Calculated properties

Task: estimate the rev-vdW-DF2//r2SCAN+rVV10 result for the reaction O-H* + O-SiH2(NEt2)* → (O)2SiH2* + HNEt2 (later ligand exchange; following O-H* + SiH2(NEt2)2 → O-SiH2(NEt2)* + HNEt2; the grafted Si is bonded to one O of the surface) on hydroxylated monoclinic HfO2(-111), with 2.3 terminal OH and 2.3 bridging OH per nm² (1.31 nm² cell) (remark: not checked against measurements).
Answer: ΔE_rxn to the separated products at the best site found 0.55 eV

Task: estimate the result of a mean-field microkinetic model on RPBE//rev-vdW-DF2 (worse than guessing on published processes) for the Ru(dmpd)2/purge/H2/purge cycle for thermal ALD of Ru on Ru(10-15) (doses: 10 Pa for 2 s then 100 Pa for 10 s, with 5 s purges, dmpd: 2,4-dimethylpentadienyl) (remark: this model missed its lab check; every site acts as a step edge in the model; the precursor already loosens a ligand as it lands; the model has no sink for the precursor's carbon, so any that stays limits growth; no growth of Ru; that may be false, as this functional puts deposition too far uphill).
Answer: net areal density of Ru atoms added per cycle at 100 °C 0.0087 atoms/nm²